{"formula": "beta-gallia", "case": "nearest-neighbor C_O–Zn_Ga pair, charge 0, spin 1/2, on the Ga site with 4 O at a mean 1.84 Å and the O site with 3 Ga at a mean 1.87 Å, about C1 symmetry, nucleus: Zn with 3 O at 1.88 to 1.95 Å and 1 C at 2.15 Å, part of the defect, 2.15 Å from the atom with the most spin", "xc": "HSE06", "remark": "the isotropic part lacks core polarization", "isotropic hyperfine coupling constant of ⁶⁷Zn [MHz]": 73.2, "Zn-67 anisotropic HFCC A_dip (A∥ = A_iso + 2A_dip) [MHz]": 11.5}
{"formula": "AlGa₃P₄", "sg": "P-43m", "case": "Ge_Ga, ordered alloy", "xc": "HSE06", "remark": "a less sure level; may be too deep; this method missed its lab check", "(0/1+) defect level above the top of the valence band [eV]": 2.06, "(0/1+) defect level below the bottom of the conduction band [eV]": 0.23}